Calculated properties

CF$_3$COOH on a-SiO$_2$ with 2.1 OSiMe3 and 2.1 OH per nm², coverage 0.69 per nm², reacted: C3H4O2F3 (with CH3 from the surface, on Si)
functional: RPBE-D3//r2SCAN+rVV10
remark: not checked against measurements; one small patch, and a learned potential made the glass; the surface is metastable, as it has a lower form; other products may be lower
reactive adsorption energy from the gas (negative if exothermic): -1.23 eV

Br$_2$ adsorbed on H-terminated Si(100)-(2×1) with one H per dimer atom, coverage 0.85 per nm², reacted: split into 2 × Br (on Si), 1 Br-Br bond opened
functional: HSE06-D3//r2SCAN+rVV10
remark: not checked against measurements; other products may be lower
reactive adsorption energy from the gas (negative if exothermic): -2.97 eV

acetic acid adsorbed on hydroxylated monoclinic HfO2(-111), with 2.3 terminal OH and 2.3 bridging OH per nm², coverage 0.76 per nm², reacted: split into C2H3O2 (on Hf) and H (on O), 1 O-H bond opened
functional: rev-vdW-DF2//r2SCAN+rVV10
remark: not checked against measurements; other products may be lower
reactive adsorption energy from the gas (negative if exothermic): -2.20 eV